Task: estimate the DFT-r2SCAN result for an O atom (bonded to 3 In and 1 Zn; 3.82 Å from the defect) at interstitial H (charge +1; as a hydroxyl; nearest metals Ga at 2.4 Å, Zn at 2.5 Å, Zn at 2.6 Å, In at 2.9 Å and Zn at 2.9 Å) in a-InGaZnO4 (cooling rate 270 K/ps) (remark: such values missed their lab check; a learned potential made the glass; includes a lasting rearrangement of the glass).
Answer: ¹⁷O C_Q 1.76 MHz and asymmetry parameter η of the electric field gradient tensor 0.71